DFT results

LiCa<sub>15</sub>In<sub>31</sub>GeO<sub>64</sub> [R3m] by HSE06 -> calculated band gap 3.3 eV
HfZr2Cl6 [Cm] by HSE06 -> calculated band gap 1.4 eV
spinel ZnCo<sub>2</sub>S<sub>4</sub> by HSEsol -> calculated band gap 1.6 eV
Sb<sub>2</sub>Si<sub>2</sub>O<sub>7</sub> [C2/m] by r2SCAN -> calculated band gap 2.6 eV
RbNbO3 [P4mm] by HSE06 -> calculated band gap 2.9 eV
Na<sub>2</sub>ZnSiSe<sub>3</sub>S [P-4m2] by HSE06 -> calculated band gap 3.2 eV
Li<sub>3</sub>MgBeAl<sub>7</sub>Sb<sub>4</sub>Te<sub>8</sub> [P1] by HSE06 -> calculated band gap 2.0 eV
BiNb<sub>3</sub>O<sub>10</sub> [P-1] by r2SCANh -> calculated band gap 2.8 eV
Cr<sub>3</sub>Mo<sub>2</sub>O<sub>12</sub> [Pbcn] by HSE06 -> calculated band gap 3.1 eV
LiSi<sub>6</sub>N<sub>4</sub> [Cc] by HSE06 -> calculated band gap 1.4 eV
barium hafnium sulfide (BaHfS<sub>3</sub>) [Pnma] by HSE06 -> calculated band gap 2.0 eV
CoPt<sub>3</sub>Cu<sub>2</sub> [P4/mmm] by r2SCAN -> calculated band gap 0.0 eV
Na<sub>6</sub>AlB<sub>26</sub>N<sub>26</sub>H<sub>6</sub>(BH<sub>4</sub>)<sub>3</sub> [P3] by HSE06 -> calculated band gap 3.7 eV
ruthenarsenite (ruthenium monoarsenide) by HSE06 -> calculated band gap 0.0 eV
Tl2TeO3 [P21/c] by r2SCAN -> calculated band gap 2.8 eV
InNHF [P212121] by HSE06+D3 -> calculated band gap 3.5 eV
LiNb<sub>5</sub>O<sub>8</sub> [P2<sub>1</sub>/c] by HSE06 -> calculated band gap 0.2 eV
Mg<sub>8</sub>Mo<sub>16</sub>O<sub>55</sub>Te [P1] by HSEsol -> calculated band gap 2.7 eV
Y10Th5H4O20F6 [C2/m] by HSE06 -> calculated band gap 5.3 eV
Sc<sub>31</sub>GaSe<sub>32</sub>S<sub>16</sub> [C2/m] by r2SCANh -> calculated band gap 1.6 eV
Rb<sub>2</sub>CdO<sub>2</sub> [Pbcn] by HSE06 -> calculated band gap 2.8 eV
Cd<sub>3</sub>Si<sub>2</sub>I<sub>6</sub>F<sub>8</sub> [P-3] by HSE06 -> calculated band gap 3.5 eV
KGaTi<sub>2</sub>O<sub>6</sub> [Cmcm] by HSE06 -> calculated band gap 4.9 eV
Mg<sub>10</sub>(CN<sub>2</sub>)<sub>9</sub>BrCl [P2/m] by r2SCAN+rVV10 -> calculated band gap 3.1 eV